Simulation summary

[rVV10] Ti2SnS4Te2 (Cm): average distance from Ti to its 5 nearest neighbors = 2.558 Å, average distance from Sn to its 5 nearest neighbors = 2.637 Å